First-principles data

Task: estimate the r²SCAN on HSE06 geometries result for vanadium (V, which isn't a vacancy) on In's site in bixbyite In2O3 in Ia-3 (charge 0, spin 1, on the In site with 6 O at a mean 2.19 Å, about C2 symmetry, nucleus: In with 6 O at 2.12 to 2.25 Å, 3.82 Å from the atom with the most spin, mean of 2 alike).
Answer: quadrupole coupling eQVzz/h of ¹¹⁵In -105 MHz and net spin on the atom (in its Voronoi cell) 0.000 electrons